DFT results

Q: What does DFT (r2SCAN) give for monoclinic MgZn₂Te₃ (Cm)?
A: The lattice constant a is 16.36 Å, the lattice constant b is 4.393 Å, the lattice constant c is 10.52 Å, the density is 4.913 g/cm³, the mean distance to the nearest neighbour is 2.672 Å and the β of the conventional cell is 105.9 °.

Q: What does DFT-PBE give for trigonal MgZn₃S₂Se₂ (P3m1) (uniaxial strain ∥ [0001]: -2.25%)?
A: The lattice constant a is 4.012 Å, the lattice constant c is 12.82 Å, the density is 4.110 g/cm³, the mean distance to the nearest neighbour is 2.414 Å, the shortest distance from Se to its first shell of neighbours is 2.450 Å and the longest distance from Se to its first shell of neighbours is 2.507 Å.

Task: estimate the DFT (r2SCAN) result for monoclinic Mg₅ZnO₆ (P2/m).
Answer: lattice constant a 5.154 Å, lattice constant b 2.978 Å, lattice constant c 7.289 Å, density 4.199 g/cm³, mean distance to the nearest neighbour 2.095 Å and β of the conventional cell 90.02 °

Task: estimate the DFT-PBEsol result for monoclinic magnesium metasilicate (C2/m).
Answer: lattice constant a 12.53 Å, lattice constant b 2.902 Å, lattice constant c 5.607 Å, density 3.325 g/cm³, mean distance to the nearest neighbour 1.704 Å and β of the conventional cell 100.3 °
Measurements on MgSiO3 (enstatite, Pbca) find a density of 3.194 g/cm³ (298 K, X-ray diffraction).

Q: What does DFT-PBE give for AuGaO2 (P63/mmc)?
A: The lattice constant a is 3.053 Å, the lattice constant c is 12.44 Å, the density is 9.882 g/cm³ and the mean distance to the nearest neighbour is 2.047 Å.

Q: What does PBE+U give for trigonal Mn₂V₂Ta₂O₉ (P3̄c1)?
A: The lattice constant a is 5.361 Å and the lattice constant c is 14.40 Å.

Q: What does DFT-PBEsol give for orthorhombic AgCuAs₂S₂ (Pmc2₁) (uniaxial strain ∥ [100]: +1.6%)?
A: The lattice constant a is 3.888 Å, the lattice constant b is 5.605 Å, the lattice constant c is 11.47 Å, the density is 5.122 g/cm³, the mean distance to the nearest neighbour is 2.302 Å and the shortest distance from Cu to its first shell of neighbours is 2.268 Å.

Q: What does DFT-PBE give for In2Ga3P3As2 (Cm)?
A: The lattice constant a is 13.55 Å, the lattice constant b is 4.087 Å, the lattice constant c is 9.990 Å, the density is 4.692 g/cm³, the mean distance to the nearest neighbour is 2.442 Å and the β of the conventional cell is 119.3 °.